* TaWMo2Se8 [Cm], +0.75% uniaxial strain along [001]: PBE+D3(BJ) strain energy E_s 0.568 meV/atom, uniaxial stress σ (positive in tension) 1.271 GPa
* GeSiO4 [P321], +2% uniaxial strain along [0001]: revPBE+D3(BJ) strain energy E_s 3.687 meV/atom, uniaxial stress σ (positive in tension) 3.521 GPa
* C54 titanium disilicide [Fddd], -2% (001) biaxial strain: DFT (LDA) (remark: doubtful) strain energy E_s 13.18 meV/atom
* Ni4SiGe3 [Pm], -2.4% (100) biaxial strain: DFT (LDA) (remark: doubtful) strain energy E_s 9.774 meV/atom
* thallous carbonate [C2/m], +3% (010) biaxial strain: SevenNet-0 (machine-learned potential) (remark: doubtful: it relaxed to a cell whose proportions differ from the given one's by over 8%) strain energy E_s 2.747 meV/atom, average in-plane normal stress (+ tensile, − compressive) 0.753 GPa
* GaAlAs2 [P3m1], -1.6% biaxial strain in the (0001) plane: GFN1-xTB (tight binding) strain energy E_s 5.103 meV/atom, average in-plane normal stress (+ tensile, − compressive) -2.308 GPa
* theta-aluminium oxide, +1.5% (001) biaxial strain: PET-OMat-S (machine-learned potential) strain energy E_s 5.415 meV/atom, average in-plane normal stress (+ tensile, − compressive) 5.920 GPa
* cubic CsPbF3 [Pm-3m], +1% uniaxial strain along [111]: MACE-MPA-0 (machine-learned potential) strain energy E_s 0.220 meV/atom, uniaxial stress σ (positive in tension) 0.297 GPa
* Ga2PAs [Pmn21], +2% biaxial strain in the (001) plane, other dimensions held: MACE-MPA-0 (machine-learned potential) strain energy E_s 8.698 meV/atom, average in-plane normal stress (+ tensile, − compressive) 2.978 GPa
* β-Ga2Se3 [Cc], -1.5% biaxial strain in the (100) plane: PET-MAD-S 1.6 (machine-learned potential) strain energy E_s 3.135 meV/atom, average in-plane normal stress (+ tensile, − compressive) -1.379 GPa
* Y2ZnO4 [R3m], -4.5% (11-20) biaxial strain: DFT-PBE strain energy E_s 25.36 meV/atom, average in-plane normal stress (+ tensile, − compressive) -5.580 GPa
* Cd4TeS3 [P-43m], ε_[111] = +1.6%, uniaxial: PET-MAD-S 1.6+D3(BJ) (machine-learned potential) strain energy E_s 1.277 meV/atom, uniaxial stress σ (positive in tension) 0.938 GPa
* disodium peroxide [P-62m], -2.4% biaxial strain in (11-20), no Poisson relaxation: DFT (LDA) strain energy E_s 6.922 meV/atom, average in-plane normal stress (+ tensile, − compressive) -4.313 GPa
* hafnium zirconate [P21/m], -0.5% (010) biaxial strain: DFT-PBE strain energy E_s 0.576 meV/atom, average in-plane normal stress (+ tensile, − compressive) -1.330 GPa
* Ni2InSn [Fm-3m], +2% (001) biaxial strain: PET-OMat-S (machine-learned potential) strain energy E_s 3.739 meV/atom, average in-plane normal stress (+ tensile, − compressive) 1.921 GPa
* GeSi2N4 [R3m], +1.2% (11-20) biaxial strain: DFT (LDA) strain energy E_s 5.317 meV/atom, average in-plane normal stress (+ tensile, − compressive) 8.287 GPa